Computed values

With r²SCAN on r²SCAN+rVV10 geometries, we obtain for a surface Ag atom (bonded to H and 9 Ag; 0.1 Å above the adsorbate-free surface's top heavy atom; one of 2 alike) beside the adsorbed product of the step N2H4 → NHNH2* + H* (N2H4 dissociates at a bond to H) on clean Ag(111) (adsorbed at an areal density of 0.87/nm²) (remark: the product may have lower forms) a ground-state partial charge on Ag from Bader analysis of 0.06 e and a q_Bader(Ag) with the core hole (hole charge included) of 0.47 e.